DFT results

## β-Si3N4 [P6_3/m, no. 176], (0001) slab, 4.4 Å film
HSEsol results
electron affinity (EA): 4.25 eV
observed: Si3N4 (amorphous): electron affinity 2 eV

## hexagonal-diamond Ge, (11-20) slab, 8.0 Å film, hydrogen-capped
SCAN results
electron affinity (EA): 3.14 eV

## InN [F-43m], (110) surface, 8.8 Å film
DFT-PBEsol results
electron affinity (EA): 4.82 eV
observed: InN (P63mc): electron affinity 5.8 eV (approximate)

## rutile GeO2, (100) slab, 11.1 Å film
RPBE results
electron affinity (EA): 6.15 eV

## MoS2, neutral Mo vacancy in a sheet, under +1.2% of biaxial strain in its plane, 36-atom cell
revTPSS results
electron affinity (EA): 5.58 eV

## ordered Hg0.5Zn0.5O [P3m1, no. 156], (11-20) slab, 8.3 Å film
DFT-PBEsol results
electron affinity (EA): 5.22 eV

## YSc2N3 [Immm, no. 71], (010) slab, 4.7 Å film
DFT-PBE results
electron affinity (EA): 2.56 eV

## InTe [P6_3/mmc, no. 194], sheet, 3 layers
HSE06@PBE results
electron affinity (EA): 4.01 eV

## ThTe2I2 [C2/m], sheet, 1 layer
DFT (LDA) results
electron affinity (EA): 4.27 eV

## NaI [Fm-3m], (110) surface, 11.3 Å film
DFT-r2SCAN results
electron affinity (EA): 1.93 eV
observed: NaI (Fm-3m): electron affinity 1.5 eV

## Pb6S5Se [P-3m1, no. 164], (10-10) slab, 7.3 Å film
DFT-PBEsol results
electron affinity (EA): 4.20 eV

## rock salt LiCl, (110) slab, 19.7 Å film
LAK results
electron affinity (EA): 1.32 eV

## PbBr2 [P4_2/mnm, no. 136], (100) slab, 17.6 Å film
DFT-PBE results
electron affinity (EA): 3.94 eV

## zinc blende AlAs, (110) slab, 8.1 Å film
HSE06@PBE results
electron affinity (EA): 3.94 eV
observed: AlAs (zincblende, F-43m): electron affinity 3.5 eV (298 K)

## wurtzite AlSb [P6_3mc, no. 186], (11-20) slab, 8.7 Å film
DFT-r2SCAN results
electron affinity (EA): 3.73 eV
observed: AlSb (zincblende, F-43m): electron affinity 3.53 eV (single crystal)

## BaS, (110) film, about 11 Å thick, with Pb for the outermost Ba
DFT-PBE results
electron affinity (EA): 4.55 eV

## ordered Cd0.5Hg0.5S0.5Te0.5 [R3m, no. 160], (11-20) slab, 6.6 Å film
DFT (LDA) results
electron affinity (EA): 4.34 eV

## LiCuCl2 [P3m1, no. 156], (11-20) slab, 3.9 Å film
PBE+D3 results
electron affinity (EA): 2.63 eV

## Sc2O3 [R-3c, no. 167], (0001) slab, 4.8 Å film
DFT-HSE06 results
electron affinity (EA): 1.26 eV

## ordered Mo0.25W0.75S2, sheet
DFT-PBE results
electron affinity (EA): 3.88 eV

## Sb2Te3 [R-3m, no. 166], sheet, 2 layers
PBE+D3(BJ) results
electron affinity (EA): 4.25 eV

## SnGeH, sheet
DFT (LDA) results
electron affinity (EA): 4.19 eV

## rock salt ZnO, (110) slab, 6.0 Å film
DFT-PBEsol results
electron affinity (EA): 5.22 eV
observed: ZnO (wurtzite, P63mc): electron affinity 4.35 eV

## ordered Ga0.2Al0.8P [Imm2, no. 44], (100) slab, 5.8 Å film
DFT-PBEsol results
electron affinity (EA): 5.23 eV